| Formula | Space group | Case | Theory | Remark | Highest optical phonon frequency at Γ [cm^-1] |
|---|---|---|---|---|---|
| ordered Hg0.5Zn0.5S | R3m | (0001) in-plane biaxial strain of +1% | GGA-PBE | without LO-TO splitting | 303 |